Computed values

[r²SCAN+U and HSE06] SmVO₃ (Pnma, No. 62): strongest IR peak position = 422 1/cm, infrared intensity IIR of the strongest IR-active phonon = 568 km/mol, total IR intensity = 5114 km/mol, maximum polar-mode LO frequency ωLO = 716 1/cm